DFT results

1. orthorhombic barium fluoride: PET-OMAD-S (machine-learned potential) frequency of the lowest Γ-point optical mode (negative values denote imaginary frequencies) 37.62 cm^-1
2. Ta3Ni8Al in R3m: PET-OMat-S (machine-learned potential) frequency of the lowest Γ-point optical mode (negative values denote imaginary frequencies) 36.07 cm^-1
3. defect chalcopyrite zinc gallium selenide: PET-OMat-S (machine-learned potential) frequency of the lowest Γ-point optical mode (negative values denote imaginary frequencies) 78.38 cm^-1
4. GaAuSeTe in #99: PET-OMat-S (machine-learned potential) frequency of the lowest Γ-point optical mode (negative values denote imaginary frequencies) 18.00 cm^-1